Simulation summary

Mg in place of Ti at the 180° domain wall on (100) in tetragonal BaTiO3, with a and b clamped to SrTiO3, charge -2, defect at (0.5, 0.5, 0.5) of the non-polar parent's cell, one defect per 65 Å² of wall, wall moving held flat by HSE06 on r2SCAN+rVV10 geometries (remark: not checked against measurements; the defect partly reverses its neighbours; uncorrected for its images' field, which can attract the wall; may not be converged with the cell's length) => Ea for the wall step through the defect, easier direction 0.167 eV, activation energy for the domain wall to step through the defect (harder direction) 0.168 eV, highest overall energy barrier for domain-wall motion past the defect in the easier direction 0.469 eV, overall barrier to wall passage through the defect, higher-barrier direction 0.469 eV